r²SCAN+U predicts that NiFe$_4$Ti$_3$O$_{12}$ (space group P1) (remark: the magnetic order is undecided) has a maximum magnetic moment on an individual atom of 3.94 Bohr magnetons, a saturation magnetization of 0.00 T and an energy by which FM order is favored over the best competing order of -28 meV per magnetic atom.
DFT (r2SCAN) predicts that RaCuSi$_2$O$_6$ (space group P4/mmm) has a maximum magnetic moment on an individual atom of 0.67 Bohr magnetons, a saturation magnetization of 0.00 T and an energy by which FM order is favored over the best competing order of -7.9 meV per magnetic atom.
r²SCAN+U gives LaMn3Cr4O12 (space group C2/c) a maximum magnetic moment on an individual atom of 3.50 Bohr magnetons, a saturation magnetization of 1.25 T and an energy by which FM order is favored over the best competing order of 2 meV per magnetic atom.
DFT (r2SCAN) gives SrMnF$_6$ (space group R$\bar{3}$m) a maximum magnetic moment on an individual atom of 2.43 Bohr magnetons, a saturation magnetization of 0.00 T and an energy by which FM order is favored over the best competing order of -1 meV per magnetic atom.